Computed values

[r2SCAN ΔSCF on r2SCAN+rVV10 geometries] hydroxylated monoclinic HfO2 (-111) facet with 2.3 terminal OH and 2.3 μ-OH groups per nm², O atom (in CH3O3S; bonded to S) of reacted MeSO3H (split into CH3O3S (on Hf) and H (on O)), adsorbed at a surface density of 0.76 × 10¹⁴ per cm² (remark: its lab check passed, but had no case like this; other products may be lower): binding energy E_b of the oxygen 1s level with respect to the vacuum level of the surface without adsorbates (calibrated to one measured line) = 536.83 eV, ΔE_B(O 1s) relative to the substrate line = 1.62 eV, initial-state component of the O 1s binding energy shift with respect to the substrate line = 0.23 eV, final-state (screening) contribution to the O 1s binding energy shift from the substrate line = 1.39 eV